DFT results

1. cubic Rh2MnSe4 [Fd-3m]: r2SCAN (remark: without LO-TO splitting) highest zone-center phonon 255 cm-1
2. CuCr4VSe8 [F-43m]: r2SCAN (remark: without LO-TO splitting) highest zone-center phonon 285 cm-1